| compound | case | method | remark | result |
|---|---|---|---|---|
| bare tetragonal SrTiO3(001), SrO-ended | ordered monolayer of the sulfonic acid C6H6O3S (R-SO3H → RSO3* + H*, R = phenyl, H* on a surface anion) | r²SCAN+rVV10 on rev-vdW-DF2 geometries | not checked against measurements; a small difference, which magnifies errors | ΔE_rxn per additional molecule for a coverage change from 2.20 to 3.30 nm⁻² (exothermic if negative) -3.1 eV |
| bare Ir(111) | ordered monolayer of the sulfonic acid C4H10O3S (R-SO3H → RSO3* + ½ H2, R = butyl) | optB88-vdW on rev-vdW-DF2 geometries | not checked against measurements; a thicker slab probably binds a little more strongly; a small difference, which magnifies errors | ΔE_rxn per additional molecule for a coverage change from 3.93 to 4.49 nm⁻² (exothermic if negative) -1.4 eV; ΔE_rxn per additional molecule for a coverage change from 4.49 to 5.24 nm⁻² (exothermic if negative) -0.4 eV |
| clean α-Al2O3(1-102) surface | ordered monolayer of the sulfonic acid C4H10O3S (R-SO3H → RSO3* + H*, R = butyl, H* on a surface anion) | optB88-vdW on rev-vdW-DF2 geometries | not checked against measurements; a small difference, which magnifies errors | ΔE_rxn per additional molecule for a coverage change from 2.74 to 4.11 nm⁻² (exothermic if negative) -4.0 eV |
| bare rutile GeO2(110) | ordered monolayer of the alcohol C4H10O (R-OH → RO* + H*, R = butyl, H* on a surface anion) | BEEF-vdW on rev-vdW-DF2 geometries | not checked against measurements; sensitive to the slab's thickness; a small difference, which magnifies errors; at one density or more, protons moved, so the layer isn't quite the equation's product | ΔE_rxn per additional molecule for a coverage change from 2.80 to 3.74 nm⁻² (exothermic if negative) -1.1 eV; ΔE_rxn per additional molecule for a coverage change from 3.74 to 4.20 nm⁻² (exothermic if negative) 0.3 eV |
| uncoated Cu2O(111) substrate | ordered monolayer of the carboxylic acid C8H8O2 (R-COOH → RCOO* + H*, R = benzyl, H* on a surface anion) | optB88-vdW on rev-vdW-DF2 geometries | not checked against measurements; a non-stoichiometric surface may be more stable; a small difference, which magnifies errors; at one density or more, not every molecule is bonded to the surface; at one density or more, protons moved, so the layer isn't quite the equation's product; at one density or more, includes a rearrangement of the surface | ΔE_rxn per additional molecule for a coverage change from 3.23 to 4.84 nm⁻² (exothermic if negative) -1.6 eV |
| Si(110):H (1 H per topmost Si) | ordered monolayer of the alkyne C20H38 (Si-H* + R-C≡CH → Si-CH=CHR*, R = octadecyl) | optB88-vdW on rev-vdW-DF2 geometries | not checked against measurements; a small difference, which magnifies errors | ΔE_rxn per additional molecule for a coverage change from 3.19 to 4.79 nm⁻² (exothermic if negative) -4.0 eV |
| bare hexagonal La2O3(0001) | ordered monolayer of the carboxylic acid C5H10O2 (R-COOH → RCOO* + H*, R = butyl, H* on a surface anion) | optB88-vdW on rev-vdW-DF2 geometries | not checked against measurements; a small difference, which magnifies errors; at one density or more, includes a rearrangement of the surface | ΔE_rxn per additional molecule for a coverage change from 2.99 to 3.74 nm⁻² (exothermic if negative) -2.8 eV; ΔE_rxn per additional molecule for a coverage change from 3.74 to 4.99 nm⁻² (exothermic if negative) -1.9 eV |
| uncoated RuAl(110) substrate | ordered monolayer of the carboxylic acid C13H26O2 (R-COOH → RCOO* + ½ H2, R = dodecyl) | optB88-vdW on rev-vdW-DF2 geometries | not checked against measurements; r2SCAN+rVV10's magnetism here may be an artefact; a small difference, which magnifies errors | ΔE_rxn per additional molecule for a coverage change from 3.19 to 3.99 nm⁻² (exothermic if negative) -2.9 eV; ΔE_rxn per additional molecule for a coverage change from 3.99 to 5.32 nm⁻² (exothermic if negative) -3.1 eV |
| (0001) face of bare ruthenium | ordered monolayer of the sulfonic acid C10H5F17O3S (R-SO3H → RSO3* + ½ H2, R = 1H,1H,2H,2H-perfluorodecyl) | BEEF-vdW on rev-vdW-DF2 geometries | not checked against measurements; a small difference, which magnifies errors | ΔE_rxn per additional molecule for a coverage change from 2.27 to 2.65 nm⁻² (exothermic if negative) -3.5 eV; ΔE_rxn per additional molecule for a coverage change from 2.65 to 3.17 nm⁻² (exothermic if negative) -2.6 eV |
| bare Nb(110) | ordered monolayer of the phosphonic acid C8H19O3P (R-PO(OH)2 → RPO3H* + ½ H2, R = octyl) | rev-vdW-DF2 | not checked against measurements; a small difference, which magnifies errors | ΔE_rxn per additional molecule for a coverage change from 3.72 to 4.34 nm⁻² (exothermic if negative) -3.5 eV; ΔE_rxn per additional molecule for a coverage change from 4.34 to 5.21 nm⁻² (exothermic if negative) -2.9 eV |
| (111) face of bare nickel | ordered monolayer of the phosphonic acid C11H25O4P (R-PO(OH)2 → RPO3H* + ½ H2, R = 11-hydroxyundecyl) | BEEF-vdW on rev-vdW-DF2 geometries | not checked against measurements; a small difference, which magnifies errors | ΔE_rxn per additional molecule for a coverage change from 3.21 to 3.85 nm⁻² (exothermic if negative) 0.5 eV; ΔE_rxn per additional molecule for a coverage change from 3.85 to 4.81 nm⁻² (exothermic if negative) -3.7 eV |
| (111) face of bare platinum | ordered monolayer of the phosphonic acid C12H27O3P (R-PO(OH)2 → RPO3H* + ½ H2, R = dodecyl) | BEEF-vdW on rev-vdW-DF2 geometries | not checked against measurements; a small difference, which magnifies errors; at one density or more, includes a rearrangement of the surface | ΔE_rxn per additional molecule for a coverage change from 4.28 to 5.00 nm⁻² (exothermic if negative) -0.3 eV |